First-principles data

We ran r2SCAN on Cu5Au6 (space group No. 71) and found that its ΔH_f is -0.02 eV atom⁻¹.
When Ru3Co2Ni2 (space group Cm) is calculated with HSE06 (remark: doubtful: it includes the strain energy of another functional's geometry), the ΔH_f is 0.17 eV atom⁻¹.
When Al2CuNiLa (space group No. 129) is calculated with rMS-RPBEl (remark: doubtful: it includes the strain energy of another functional's geometry), the ΔH_f is -0.45 eV atom⁻¹.
We ran BEEF-vdW on Co2Ir2Ru (space group No. 166) (remark: doubtful: it includes the strain energy of another functional's geometry) and found that its ΔH_f is 0.12 eV atom⁻¹.
We ran r2SCAN on AlGaS2Se (space group No. 36) (remark: doubtful: it includes the strain energy of another functional's geometry) and found that its ΔH_f is -0.89 eV atom⁻¹.
When GaB4As3PSb (space group P1) is calculated with r2SCAN, the ΔH_f is -0.07 eV atom⁻¹.
When Ti4Zr3HfAs4 (space group No. 38) is calculated with LDA (remark: doubtful: it includes the strain energy of another functional's geometry), the ΔH_f is -1.05 eV atom⁻¹.
When IrMnCaGe2 (space group No. 119) is calculated with r2SCAN, the ΔH_f is -0.62 eV atom⁻¹.
When CuRh3Sc4 (space group No. 123) is calculated with BEEF-vdW (remark: doubtful: it includes the strain energy of another functional's geometry), the ΔH_f is -0.83 eV atom⁻¹.
When LiPoO2Br (space group No. 11) is calculated with HSE06, the ΔH_f is -1.27 eV atom⁻¹.
We ran r2SCAN on CuAg8 (space group No. 148) and found that its ΔH_f is 0.04 eV atom⁻¹.
We ran r²SCAN+D3(BJ) on Pt2HfTiSe8 (space group No. 10) and found that its ΔH_f is -0.85 eV atom⁻¹.
When V4Ga3InO16 (space group No. 5) is calculated with r2SCAN, the ΔH_f is -2.30 eV atom⁻¹.
We ran r2SCAN on MoBi6O12 (space group No. 148) and found that its ΔH_f is -1.48 eV atom⁻¹.
When LaCoNiP2 (space group I-4m2) is calculated with r2SCAN, the ΔH_f is -1.04 eV atom⁻¹.
We ran MACE-MPA-0 (machine-learned potential) on Al2Ga2InP5 (space group No. 119) and found that its ΔH_f is -0.46 eV atom⁻¹.
We ran PBEsol on Sn2Al3PdMg3 (space group No. 189) and found that its ΔH_f is -0.31 eV atom⁻¹.
When NbK2FrO4 (space group No. 121) is calculated with vdW-DF-cx, the ΔH_f is -2.24 eV atom⁻¹.
When GaAl3Se6 (space group No. 8) is calculated with PBEsol, the ΔH_f is -0.73 eV atom⁻¹.
We ran TM on Pt2MnSc (space group No. 139) (remark: doubtful: it includes the strain energy of another functional's geometry) and found that its ΔH_f is -0.77 eV atom⁻¹.
When VNbMo2Se8 (space group No. 25) is calculated with BEEF-vdW, the ΔH_f is -0.67 eV atom⁻¹.
We ran LDA on TiVGe (space group P4/nmm) (remark: doubtful: it includes the strain energy of another functional's geometry) and found that its ΔH_f is -0.61 eV atom⁻¹.
When NiCa2 (space group No. 62) is calculated with HSE06 (remark: doubtful: it includes the strain energy of another functional's geometry), the ΔH_f is -0.08 eV atom⁻¹.
We ran revTPSS on Al3AgCuSc (space group No. 194) (remark: doubtful: it includes the strain energy of another functional's geometry) and found that its ΔH_f is -0.24 eV atom⁻¹.